First-principles data

With r²SCAN shifted to the HSE06 gap, we obtain for lenaite (AgFeS2) a calculated optical absorption onset relative to Eg of 0.24 eV, an E_onset (direct absorption, α = 10/μm) of 2.17 eV, a direct contribution to the absorption coefficient at 589 nm of 0.00 per μm and an ideal PCE at 0.5 μm absorber thickness (direct transitions only) of 17.5 %.